TiPt₂Au (Pmmn, no. 59) / DFT (r2SCAN) / EFG tensor eigenvalue V_zz for Pt -5.51 ×10²¹ V/m² / quadrupole asymmetry parameter for platinum 0.04
Y₃MgAu₂ (P4/mmm, no. 123) / DFT (r2SCAN) / EFG tensor eigenvalue V_zz for Au -5.77 ×10²¹ V/m² / quadrupole asymmetry parameter for gold 0.00
TlAuCl₅ (P-1, no. 2) / r²SCAN+rVV10 / EFG tensor eigenvalue V_zz for Au 5.13 ×10²¹ V/m² / quadrupole asymmetry parameter for gold 0.30 / magnitude of the Au quadrupole coupling constant 67.9 MHz / maximum gold nuclear quadrupole resonance (NQR) frequency 34.4 MHz
monoclinic LaVO₃ / r²SCAN+U / EFG tensor eigenvalue V_zz for La -10.1 ×10²¹ V/m² / quadrupole asymmetry parameter for lanthanum 0.82 / magnitude of the La quadrupole coupling constant 50.1 MHz / maximum lanthanum nuclear quadrupole resonance (NQR) frequency 9.96 MHz
Y₂Fe₂Rh₂IrB₄ (Fmmm, no. 69) / DFT (r2SCAN) / EFG tensor eigenvalue V_zz for Ir 22.5 ×10²¹ V/m² / quadrupole asymmetry parameter for iridium 0.02 / magnitude of the Ir quadrupole coupling constant 443 MHz / maximum iridium nuclear quadrupole resonance (NQR) frequency 222 MHz
Mn2Ir5SiB2 (P4/mbm) / DFT (r2SCAN) / EFG tensor eigenvalue V_zz for B 0.17 ×10²¹ V/m² / magnitude of the B quadrupole coupling constant 0.170 MHz / maximum boron nuclear quadrupole resonance (NQR) frequency 0.093 MHz
RbHgGaF₆ (P312, no. 149) / DFT (r2SCAN) / EFG tensor eigenvalue V_zz for Hg 15.6 ×10²¹ V/m² / quadrupole asymmetry parameter for mercury 0.00
La₃Y₂Ir₂ (C2/m, no. 12) / DFT (r2SCAN) / EFG tensor eigenvalue V_zz for Ir 14.4 ×10²¹ V/m² / quadrupole asymmetry parameter for iridium 0.48 / magnitude of the Ir quadrupole coupling constant 285 MHz / maximum iridium nuclear quadrupole resonance (NQR) frequency 148 MHz
Ag₂HgGeS₄ (I-42m, no. 121) / DFT (r2SCAN) / EFG tensor eigenvalue V_zz for Ge -0.43 ×10²¹ V/m² / magnitude of the Ge quadrupole coupling constant 2.06 MHz / maximum germanium nuclear quadrupole resonance (NQR) frequency 0.343 MHz
Y₃Ir₂In (P4/mmm, no. 123) / DFT (r2SCAN) / EFG tensor eigenvalue V_zz for Ir 5.97 ×10²¹ V/m² / quadrupole asymmetry parameter for iridium 0.00 / magnitude of the Ir quadrupole coupling constant 118 MHz / maximum iridium nuclear quadrupole resonance (NQR) frequency 58.9 MHz
MgPt₄ (I4/m, no. 87) / DFT (r2SCAN) / EFG tensor eigenvalue V_zz for Pt -3.05 ×10²¹ V/m² / quadrupole asymmetry parameter for platinum 0.78
TaPd3Au2 (Cmmm) / DFT (r2SCAN) / EFG tensor eigenvalue V_zz for Au -7.15 ×10²¹ V/m² / quadrupole asymmetry parameter for gold 0.94
HfPtAl (P-62c) / DFT (r2SCAN) / EFG tensor eigenvalue V_zz for Hf 14.6 ×10²¹ V/m² / quadrupole asymmetry parameter for hafnium 0.69 / magnitude of the Hf quadrupole coupling constant 1190 MHz / maximum hafnium nuclear quadrupole resonance (NQR) frequency 242 MHz
Y5RhPt2 (Pbam) / DFT (r2SCAN) / EFG tensor eigenvalue V_zz for Pt -1.96 ×10²¹ V/m² / quadrupole asymmetry parameter for platinum 0.49
Ti₂CuAu (P4mm, no. 99) / DFT (r2SCAN) / EFG tensor eigenvalue V_zz for Au -17.1 ×10²¹ V/m² / quadrupole asymmetry parameter for gold 0.00
RbAuH₂ (I4/mcm, no. 140) / DFT (r2SCAN) / EFG tensor eigenvalue V_zz for Au -96.2 ×10²¹ V/m² / quadrupole asymmetry parameter for gold 0.05
ScIr₄ZnGa₂ (P4/mmm, no. 123) / DFT (r2SCAN) / EFG tensor eigenvalue V_zz for Ir -3.33 ×10²¹ V/m² / quadrupole asymmetry parameter for iridium 0.24
TiMnNi₂Pt₂Al₂ (P-4m2, no. 115) / DFT (r2SCAN) / EFG tensor eigenvalue V_zz for Pt 4.81 ×10²¹ V/m² / quadrupole asymmetry parameter for platinum 0.49
Nb₃WIr₄ (Pmmm, no. 47) / DFT (r2SCAN) / EFG tensor eigenvalue V_zz for W -3.32 ×10²¹ V/m² / quadrupole asymmetry parameter for tungsten 0.91
LiAuF₆ (R-3, no. 148) / DFT (r2SCAN) / EFG tensor eigenvalue V_zz for Au 0.115 ×10²¹ V/m² / quadrupole asymmetry parameter for gold 0.00
KHgAsSe₃ (P2₁/m, no. 11) / r²SCAN+rVV10 / EFG tensor eigenvalue V_zz for Hg 18.8 ×10²¹ V/m² / quadrupole asymmetry parameter for mercury 0.73
Sc2Au2Al (P4/mbm) / DFT (r2SCAN) / EFG tensor eigenvalue V_zz for Au 19.9 ×10²¹ V/m² / quadrupole asymmetry parameter for gold 0.55
LaYAuSi₃ (Fmmm, no. 69) / DFT (r2SCAN) / EFG tensor eigenvalue V_zz for Au 8.57 ×10²¹ V/m² / quadrupole asymmetry parameter for gold 0.55 / magnitude of the Au quadrupole coupling constant 113 MHz / maximum gold nuclear quadrupole resonance (NQR) frequency 59.5 MHz
Y2AuZn7 (P-4m2) / DFT (r2SCAN) / EFG tensor eigenvalue V_zz for Au -14.3 ×10²¹ V/m² / quadrupole asymmetry parameter for gold 0.00 / magnitude of the Au quadrupole coupling constant 189 MHz / maximum gold nuclear quadrupole resonance (NQR) frequency 94.6 MHz